Calculated properties

Within HSE06 on r2SCAN geometries, a Zn atom (neighbours O at 1.87, 1.96 and 1.98 Å; nearest metal Ga at 2.78 Å; 1.92 Å from the defect) at an O vacancy (charge +1; the missing O was bonded to 2 In and 1 Zn; nearest metals Zn at 1.9 Å, In at 2.0 Å, In at 2.0 Å, Ga at 3.3 Å and Zn at 3.6 Å) in amorphous InGaZnO4 (cooled at 3 K/ps) (remark: not checked against measurements; a learned potential made the glass; the isotropic part lacks core polarization; this form is never the stable one in HSE06) is found to have an isotropic part of the ⁶⁷Zn hyperfine interaction of 70.2 MHz, a ⁶⁷Zn hyperfine tensor eigenvalue closest to zero of 64.0 MHz, a ⁶⁷Zn hyperfine tensor eigenvalue of second-largest magnitude of 67.3 MHz and a ⁶⁷Zn hyperfine principal value (largest in magnitude) of 79.4 MHz. The metal with the most spin at an O vacancy (charge +1) in amorphous oxide with a metal composition of In:Ga:Zn = 1:3:6 was studied in HSE06 on r2SCAN geometries (remark: not checked against measurements; a learned potential made the glass; the isotropic part lacks core polarization; such forms are almost never the stable ones; some sites may ionize in a larger cell), where its isotropic ⁶⁷Zn hyperfine coupling (mean over 10 sites where that is Zn) equals 326 MHz, its isotropic ⁶⁷Zn hyperfine coupling (lowest of 10 sites where that is Zn) equals 174 MHz, its isotropic ⁶⁷Zn hyperfine coupling (highest of 10 sites where that is Zn) equals 509 MHz and its scatter (1σ) of the isotropic ⁶⁷Zn hyperfine coupling (over 10 sites where that is Zn) equals 116 MHz. A Zn atom (neighbours O at 1.92, 1.93, 1.94 and 2.28 Å; nearest metal Ga at 2.72 Å; 2.33 Å from the defect) at an O vacancy (charge +1; the missing O was bonded to 1 Ga and 2 Zn; nearest metals Ga at 1.7 Å, Zn at 2.0 Å, Zn at 2.3 Å, Ga at 3.2 Å and Ga at 3.5 Å) in amorphous Ga-Zn-O with Ga:Zn = 1:2 was studied in HSE06 on r2SCAN geometries (remark: not checked against measurements; a learned potential made the glass; the isotropic part lacks core polarization; this form is never the stable one in HSE06), where its isotropic part of the ⁶⁷Zn hyperfine interaction equals -4.9 MHz, its ⁶⁷Zn hyperfine tensor eigenvalue closest to zero equals -2.6 MHz, its ⁶⁷Zn hyperfine tensor eigenvalue of second-largest magnitude equals -5.2 MHz and its ⁶⁷Zn hyperfine principal value (largest in magnitude) equals -6.8 MHz. Within LAK on r2SCAN geometries, a Zn atom (neighbours O at 1.94, 1.96 and 1.99 Å; H at 1.75 Å; nearest metal Zn at 2.77 Å; 1.75 Å from the defect) at interstitial H (charge 0; as H on metal; nearest metals Zn at 1.7 Å, Zn at 1.7 Å, Zn at 2.4 Å, Ga at 3.0 Å and Ga at 3.3 Å) in amorphous Ga-Zn-O with Ga:Zn = 1:5 (remark: a learned potential made the glass; the isotropic part lacks core polarization; this form is never the stable one in HSE06) is found to have an isotropic part of the ⁶⁷Zn hyperfine interaction of -15.1 MHz, a ⁶⁷Zn hyperfine tensor eigenvalue closest to zero of 0.4 MHz, a ⁶⁷Zn hyperfine tensor eigenvalue of second-largest magnitude of -18.9 MHz and a ⁶⁷Zn hyperfine principal value (largest in magnitude) of -26.6 MHz. A Zn atom (neighbours O at 1.87, 1.96, 2.01 and 2.07 Å; nearest metal Ga at 2.76 Å; 3.25 Å from the defect) at interstitial H (charge 0; as H on metal; nearest metals Zn at 1.8 Å, Zn at 1.9 Å, Zn at 3.0 Å, Ga at 3.2 Å and Zn at 3.3 Å) in amorphous Ga-Zn oxide (Ga:Zn = 1:1) was studied in HSE06 on r2SCAN geometries (remark: a learned potential made the glass; the structure isn't a minimum in HSE06; the isotropic part lacks core polarization; this form is never the stable one in HSE06), where its isotropic part of the ⁶⁷Zn hyperfine interaction equals -4.1 MHz, its ⁶⁷Zn hyperfine tensor eigenvalue closest to zero equals -3.4 MHz, its ⁶⁷Zn hyperfine tensor eigenvalue of second-largest magnitude equals -4.0 MHz and its ⁶⁷Zn hyperfine principal value (largest in magnitude) equals -5.0 MHz. Within HSE06 on r2SCAN geometries, a Zn atom (neighbours O at 1.97, 1.98 and 1.98 Å; nearest metal Zn at 2.79 Å; 1.88 Å from the defect) at an O vacancy (charge +1; the missing O was bonded to 4 Zn; nearest metals Zn at 1.9 Å, Zn at 1.9 Å, Zn at 2.0 Å, Zn at 2.1 Å and Zn at 3.5 Å) in amorphous In-Zn-O with In:Zn = 1:5 (remark: not checked against measurements; a learned potential made the glass; it may ionize in a larger cell; the isotropic part lacks core polarization; this form is never the stable one in HSE06) is found to have an isotropic part of the ⁶⁷Zn hyperfine interaction of 188 MHz, a ⁶⁷Zn hyperfine tensor eigenvalue closest to zero of 180 MHz, a ⁶⁷Zn hyperfine tensor eigenvalue of second-largest magnitude of 181 MHz and a ⁶⁷Zn hyperfine principal value (largest in magnitude) of 202 MHz. A Zn atom (neighbours O at 1.89, 1.92 and 1.95 Å; nearest metal Zn at 2.77 Å; 1.81 Å from the defect) at an O vacancy (charge +1; the missing O was bonded to 1 In, 1 Ga and 2 Zn; nearest metals Zn at 1.8 Å, Zn at 1.8 Å, In at 2.6 Å, Ga at 2.9 Å and Zn at 3.5 Å) in amorphous In-Ga-Zn oxide (In:Ga:Zn = 5:1:6) was studied in r2SCAN (remark: not checked against measurements; a learned potential made the glass; it may ionize in a larger cell; the isotropic part lacks core polarization; this form is never the stable one in HSE06), where its isotropic part of the ⁶⁷Zn hyperfine interaction equals 169 MHz, its ⁶⁷Zn hyperfine tensor eigenvalue closest to zero equals 159 MHz, its ⁶⁷Zn hyperfine tensor eigenvalue of second-largest magnitude equals 161 MHz and its ⁶⁷Zn hyperfine principal value (largest in magnitude) equals 187 MHz. A Zn atom (neighbours O at 1.87, 1.90 and 1.93 Å; nearest metal Ga at 2.86 Å; 1.94 Å from the defect) at an O vacancy (charge +1; the missing O was bonded to 2 In and 2 Zn; nearest metals Zn at 1.9 Å, In at 2.0 Å, In at 2.5 Å, Zn at 3.0 Å and Ga at 3.4 Å) in amorphous oxide with a metal composition of In:Ga:Zn = 1:1:2 was studied in HSE06 on r2SCAN geometries (remark: not checked against measurements; a learned potential made the glass; the isotropic part lacks core polarization; this form is never the stable one in HSE06), where its isotropic part of the ⁶⁷Zn hyperfine interaction equals 28.6 MHz, its ⁶⁷Zn hyperfine tensor eigenvalue closest to zero equals 22.2 MHz, its ⁶⁷Zn hyperfine tensor eigenvalue of second-largest magnitude equals 23.6 MHz and its ⁶⁷Zn hyperfine principal value (largest in magnitude) equals 39.9 MHz. The metal with the most spin at an O vacancy (charge +1) in amorphous In-Zn-O with In:Zn = 1:2 was studied in r2SCAN (remark: not checked against measurements; a learned potential made the glass; the isotropic part lacks core polarization; such forms are almost never the stable ones; most sites may ionize in a larger cell), where its isotropic ⁶⁷Zn hyperfine coupling (mean over 5 sites where that is Zn) equals 173 MHz, its isotropic ⁶⁷Zn hyperfine coupling (lowest of 5 sites where that is Zn) equals 102 MHz, its isotropic ⁶⁷Zn hyperfine coupling (highest of 5 sites where that is Zn) equals 285 MHz and its scatter (1σ) of the isotropic ⁶⁷Zn hyperfine coupling (over 5 sites where that is Zn) equals 76 MHz. Within HSE06 on r2SCAN geometries, a Zn atom (neighbours O at 1.95, 1.96, 1.98 and 2.14 Å; H at 1.73 Å; nearest metal Ga at 2.88 Å; 1.73 Å from the defect) at interstitial H (charge 0; as H on metal; nearest metals Zn at 1.7 Å, In at 2.6 Å, In at 2.7 Å, Zn at 3.0 Å and Ga at 3.0 Å) in amorphous In-Ga-Zn oxide (In:Ga:Zn = 3:1:2) (remark: a learned potential made the glass; the structure isn't a minimum in HSE06; the isotropic part lacks core polarization; this form is never the stable one in HSE06) is found to have an isotropic part of the ⁶⁷Zn hyperfine interaction of -35.6 MHz, a ⁶⁷Zn hyperfine tensor eigenvalue closest to zero of -11.3 MHz, a ⁶⁷Zn hyperfine tensor eigenvalue of second-largest magnitude of -43.8 MHz and a ⁶⁷Zn hyperfine principal value (largest in magnitude) of -51.7 MHz.